Computed values

SnGe3 (P3m1), (11-20) surface, 10.4 Å film, hydrogen-capped; DFT (PBE); VBM depth below vacuum 4.44 eV
W₂Mo(100) surface (C2/m, #12), 9.5 Å film; r2SCAN meta-GGA; vacuum work function 4.00 eV
ordered Ga₀.₅Al₀.₅N (Cm, #8), neutral N vacancy (site 5 of 6), 36-atom cell; PBE+D3(BJ); net μ_spin per cell 0.963 μ_B; highest spin moment of any atom 0.218 μ_B
VNbO4 (I41md), W substituting for Nb, 25% W; AM05; D(E) averaged from about 0.4 eV below to about 0.4 eV above E_F 0.439 states/eV per atom; near-E_F spin polarization 73.73 %; net μ_spin per cell 8.984 μ_B; highest spin moment of any atom 1.869 μ_B